Computed values

With optB88-vdW, we obtain for 1T-TiSSe in P3m1 an elastic constant C13 of 13.17 GPa, an elastic constant C33 of 43.79 GPa and an elastic constant C44 of 12.21 GPa.